DFT results

Pd3Sn (Pmmn, No. 59), in the unit cell of Cu3Sn; PET-OMAD-S (machine-learned potential); lowest optical phonon at the zone centre (negative if imaginary) 99.79 cm⁻¹
BaCoO2 (Cmcm); r2SCAN+rVV10; formation energy -2.02 eV/atom
Li2SScSe3Y (Pm, No. 6); PBEsol (remark: doubtful); static dielectric constant 21.4
SnGe2C (R3m), at 4 GPa; r2SCAN; volume 18.6 Å³/atom
ILaO4Y2 (P4/mmm, No. 123); LDA; volume 17.9 Å³/atom
Hf2PTi2 (P-3m1, No. 164); r2SCAN (remark: without LO-TO splitting); highest zone-center phonon frequency 385 cm-1
BeCd3STe3 (P3m1, No. 156); HSE06; volume 29.9 Å³/atom
Ba2CaO6W (I4/m, No. 87); MS-PBEl; formation energy -2.75 eV/atom
Se2TlY (R-3m, No. 166); HSE06; calculated band gap 1.80 eV
PtS3Se5Sn3 (P3m1, No. 156); B3LYP; calculated band gap 1.25 eV
GeSbS3 (R-3), on the lattice of GeSbSe3; rVV10; mean distance to the nearest neighbour 2.386 Å; mean distance from the S site to its first shell of neighbours 2.312 Å
I3Rb2Tl (Immm, No. 71), +0.75% (001) biaxial strain; r2SCAN; energy relative to the unstrained cell 0.358 meV/atom; mean in-plane stress, positive in tension 0.154 GPa
AgF (I4/mmm, No. 139), in the unit cell of HgF; rVV10; lowest optical phonon at the zone centre (negative if imaginary) 36.49 cm⁻¹
As2W (C2/m, No. 12); CHGNet 0.3.0 (machine-learned potential); lowest optical phonon at the zone centre (negative if imaginary) 73.08 cm⁻¹
PSb3SiSnZn2 (P1, No. 1); PET-MAD-S 1.6 (machine-learned potential); shear modulus (Hill average) 30.85 GPa; Young's modulus (Hill average) 77.65 GPa; highest zone-centre vibration of the computed cell 399.7 cm⁻¹; energy of mixing from Zn2SnSiP4 and Zn2SnSiSb4 in the I-4 structure 29.91 meV/atom; Poisson's ratio (Hill average) 0.259; longitudinal speed of sound in a polycrystal 4.274 km/s
MnNb4 (I4/m, No. 87); PBEsol; volume 16.1 Å³/atom
Ba2Mg2OP2 (I4/mmm, No. 139); GAM; mean electron effective mass 0.22 m_e
Ag2GaLuSe2Te2 (C2, No. 5); PET-MAD-S 1.6 (machine-learned potential); volume 29.8 Å³/atom
AsMnOSc (P4/nmm, No. 129); CHGNet 0.3.0 (machine-learned potential); volume 15.7 Å³/atom
CrB-type SiY (Cmcm, No. 63), +1.6% strain along [100], no Poisson relaxation; HSE06 (remark: without LO-TO splitting); highest zone-center phonon frequency 343 cm-1
FrNbS4Tl2 (I-42m, No. 121), ε_[110] = +1.6%, uniaxial; r2SCAN; mean transverse strain -0.767 %
SnSi4Ge3C2 (Imm2); HSE06; density of states within about 0.4 eV of the Fermi level 0.102 states/eV per atom; energy of mixing from SnSi4Ge5 and SnSi4C5 in the Imm2 structure 305.1 meV/atom
AgAsLi2S4 (I-42m, No. 121), +4.5% (100) biaxial strain; PET-OMat-S (machine-learned potential); energy relative to the unstrained cell 10.34 meV/atom; mean in-plane stress, positive in tension 1.710 GPa
NiO6Sc2Si (R-3, No. 148); PBEsol; net magnetic moment 0.20 μB/atom